First-principles data

complex formation step Cu(C6H4N3)(H2O) + C6H4N3⁻ ⇄ Cu(C6H4N3)2⁻ + H2O in aqueous medium, ligand, in any protonation state: benzotriazole / LC-ωPBE-D3(BJ)/SMD//B3LYP-D4 with no outer waters (remark: the same calculation in ωB97M-V/SMD missed its lab check; the method's mean absolute error on like measurements is 10.4 log units) / log10 of the binding constant at 25 °C: 10.8